Simulation summary

compound	symmetry	system	functional	remark	result
ZrNi2Si2	I4/mmm	Au substituting for Si, 1 in 10	r²SCAN-L	-	density of states within about 0.4 eV of the Fermi level 0.651 states/eV per atom
orthorhombic Sn3Si7	No. 44	neutral vacant tin site (Vac(Sn)) (site 2 of 3), 30 atoms/cell	rev-vdW-DF2	-	density of states within about 0.4 eV of the Fermi level 0.145 states/eV per atom
rhombohedral Nb4MoS10	No. 160	neutral vacant sulfur site (Vac(S)) (site 5 of 10), 45 atoms/cell	HSE06+D3(BJ)	-	density of states within about 0.4 eV of the Fermi level 0.433 states/eV per atom
tetragonal Mg6LaCu2	No. 123	-	HSE06	-	density of states within about 0.4 eV of the Fermi level 0.448 states/eV per atom
rhombohedral Ti6NbMoC4	No. 160	-	r²SCAN+SOC	-	density of states within about 0.4 eV of the Fermi level 0.684 states/eV per atom
monoclinic RbCuTe3	No. 15	cadmium substituting for copper (Cd(Cu)), 1 of 6 replaced	rev-vdW-DF2	-	density of states within about 0.4 eV of the Fermi level 0.386 states/eV per atom
tetragonal Ca2Pt3PdAl4	No. 115	-	GGA-PBEsol	-	density of states within about 0.4 eV of the Fermi level 0.503 states/eV per atom
cubic Mg7In	No. 225	tin substituting for indium (Sn(In)), 1 of 8 replaced	optB88-vdW	-	density of states within about 0.4 eV of the Fermi level 0.390 states/eV per atom
famatinite-type Cu3AsSe4	-	beryllium substituting for copper (Be(Cu)) (site 1 of 2), 1 of 12 replaced	LDA	-	density of states within about 0.4 eV of the Fermi level 0.437 states/eV per atom
orthorhombic ScHfZr6	No. 38	neutral scandium self-interstitial (Sc(i)), 32 atoms/cell	r²SCAN+SOC	-	density of states within about 0.4 eV of the Fermi level 0.972 states/eV per atom
hexagonal Y2NbIr3	No. 194	-	r²SCAN	-	density of states within about 0.4 eV of the Fermi level 0.631 states/eV per atom
MoNi9Ga2	P4/mmm	neutral Ni vacancy (site 1 of 4), 48-atom cell	GGA-PBEsol	-	density of states within about 0.4 eV of the Fermi level 0.744 states/eV per atom
tetragonal Ir2Rh9Co	No. 123	-	r²SCAN	not the ground state	density of states within about 0.4 eV of the Fermi level 1.152 states/eV per atom; spin polarisation near the Fermi level 1.72 %; largest spin moment on one atom 2.189 μB
body-centered cubic V	-	substitutional tin atom (Sn(V)), 1 of 32 replaced	r²SCAN	-	density of states within about 0.4 eV of the Fermi level 1.423 states/eV per atom
2H-NbS2	No. 194	silicon substituting for sulfur (Si(S)), 1 of 16 replaced	rev-vdW-DF2	-	density of states within about 0.4 eV of the Fermi level 0.486 states/eV per atom
tetragonal Ag2Al	No. 129	-	GGA-PBEsol	doubtful	density of states within about 0.4 eV of the Fermi level 0.359 states/eV per atom
tetragonal NbMoCr2N2	No. 99	neutral vacant nitrogen site (Vac(N)) (next to 1 Cr, 4 Mo and 1 Nb), 24 atoms/cell	r²SCAN	-	density of states within about 0.4 eV of the Fermi level 0.449 states/eV per atom
tetragonal TaW6Al	No. 123	germanium substituting for aluminum (Ge(Al)), 1 of 4 replaced	HSE06	-	density of states within about 0.4 eV of the Fermi level 0.536 states/eV per atom
hexagonal Ti2ZnN	No. 194	niobium substituting for titanium (Nb(Ti)), 1 of 16 replaced	r²SCAN+rVV10	-	density of states within about 0.4 eV of the Fermi level 0.490 states/eV per atom
monoclinic Y6AsSb5	No. 12	neutral yttrium-on-antimony antisite (Y(Sb)) (site 2 of 3), 36 atoms/cell	r²SCAN	-	density of states within about 0.4 eV of the Fermi level 0.316 states/eV per atom
trigonal NbS	No. 156	gadolinium substituting for niobium (Gd(Nb)), 1 of 18 replaced	r²SCAN	-	density of states within about 0.4 eV of the Fermi level 0.553 states/eV per atom; spin polarisation near the Fermi level -1.66 %; net spin moment of the cell 6.901 μB; largest spin moment on one atom 6.779 μB
tetragonal TiPd5Sb	No. 123	neutral palladium-on-antimony antisite (Pd(Sb)), 28 atoms/cell	HSEsol	-	density of states within about 0.4 eV of the Fermi level 0.166 states/eV per atom
ScAgZn2	F-43m	neutral Sc vacancy, 32-atom cell	r²SCAN	-	density of states within about 0.4 eV of the Fermi level 0.404 states/eV per atom
orthorhombic Co7Ni5	No. 25	neutral vacant nickel site (Vac(Ni)) (next to 5 Co and 7 Ni), 36 atoms/cell	GGA-PBEsol	-	density of states within about 0.4 eV of the Fermi level 1.161 states/eV per atom; spin polarisation near the Fermi level -62.60 %; net spin moment of the cell 43.71 μB; largest spin moment on one atom 1.762 μB
tetragonal MgPd3Au12	No. 123	platinum substituting for palladium (Pt(Pd)) (site 2 of 2), 1 of 6 replaced	r²SCAN	-	density of states within about 0.4 eV of the Fermi level 0.303 states/eV per atom
tetragonal Fe3Co5	No. 99	-	r²SCAN+rVV10	-	density of states within about 0.4 eV of the Fermi level 0.662 states/eV per atom; spin polarisation near the Fermi level -59.78 %; largest spin moment on one atom 3.028 μB
kingstonite (Rh3S4)	No. 12	neutral vacant sulfur site (Vac(S)) (site 1 of 4), 42 atoms/cell	r²SCAN	-	density of states within about 0.4 eV of the Fermi level 0.283 states/eV per atom
Pd3Au7	C2/m	neutral Au-on-Pd antisite (next to 10 Au and 2 Pd), 30-atom cell	GGA-PBEsol	-	density of states within about 0.4 eV of the Fermi level 0.384 states/eV per atom
trigonal NbW3S6Te2	No. 156	-	LDA	-	density of states within about 0.4 eV of the Fermi level 0.244 states/eV per atom
monoclinic Hf2Pt2Se5Te3	No. 6	-	GGA-PBEsol	-	density of states within about 0.4 eV of the Fermi level 0.251 states/eV per atom
hexagonal BaZnSn	No. 194	aluminum substituting for zinc (Al(Zn)), 1 of 8 replaced	r²SCAN+SOC	-	density of states within about 0.4 eV of the Fermi level 0.353 states/eV per atom
rhombohedral Ga2Al3N4P	No. 160	neutral vacant nitrogen site (Vac(N)) (site 2 of 4), 30 atoms/cell	HSE06	-	density of states within about 0.4 eV of the Fermi level 0.109 states/eV per atom